Simulation summary

Y$_3$SeS$_2$ in P$\bar{3}$m1, neutral Y-site vacancy (VY) (next to 6 S), 24-atom cell by MS-B86bl => average DOS within approximately ±0.4 eV of the Fermi level 0.399 states/eV per atom
SrMgTiPt$_2$ in I$\bar{4}$m2 by SevenNet-l3i5 (machine-learned potential) => arithmetic mean of the Voigt and Reuss shear moduli 19.37 GPa, Young's modulus E in the Hill approximation 53.72 GPa, elastic modulus C$_{11}$ 99.23 GPa, elastic modulus C$_{12}$ 63.57 GPa, elastic modulus C$_{13}$ 69.75 GPa, elastic modulus C$_{33}$ 107.3 GPa